Computed values

InN (space group P6_3mc) doped with 8.9×10²⁰ cm⁻³ of S replacing 2.78% of the N atoms, periodically doped with neutral impurities, r2SCAN cell parameters from before doping, excluding SOC; TASK on r2SCAN geometries (remark: the same calculation in HSE06 missed its lab check); ε_F − ε_v 2.117 eV; energy upshift ΔE of the fundamental absorption edge 1.696 eV; electron conductivity effective mass 0.391 mₑ; unscreened plasma frequency 1.77 eV
Cl-substituted cubic ZnS (F-43m) ([Cl] = 4.0×10²⁰ cm⁻³, 1.56% of S sites), periodically doped with neutral impurities, r2SCAN cell parameters from before doping, excluding SOC; r2SCAN (remark: the same calculation in HSE06 missed its lab check); ε_F − ε_v 3.389 eV; energy upshift ΔE of the fundamental absorption edge 0.747 eV; electron conductivity effective mass 0.367 mₑ; unscreened plasma frequency 1.22 eV
Ti-doped InGaZnO4 (R3m, 4% of Zn sites, 4.9×10²⁰ cm⁻³), ordered uncharged dopants in a crystal with separate gallium and zinc layers, r2SCAN-optimized lattice of the undoped material, spin-orbit effects ignored; LAK on r2SCAN geometries (remark: the same calculation in HSE06 missed its lab check); ε_F − ε_v 3.068 eV; energy upshift ΔE of the fundamental absorption edge 1.100 eV; electron conductivity effective mass 0.428 mₑ; unscreened plasma frequency 1.78 eV